Calculated properties

Q: What does DFT (PBEsol) give for the (110) surface of FeNi2Zn (Pmmm) (6.1 Å film)?
A: The surface energy is 1.96 J/m2.

Q: What does DFT-LDA give for rhombohedral Sn2SeTe(11-20) surface (R-3m) (8.8 Å film) (remark: doubtful: it includes the strain energy of another functional's geometry)?
A: The surface energy is 0.36 J/m2.

Q: What does r2SCAN+rVV10 give for orthorhombic ZnMgO2(010) surface (Pmc2_1) (16.8 Å film)?
A: The surface energy is 1.58 J/m2.

Q: What does SevenNet-0 (machine-learned potential) give for the (100) surface of ZrSiO4 (I-4m2) (5.6 Å film)?
A: The surface energy is 0.42 J/m2.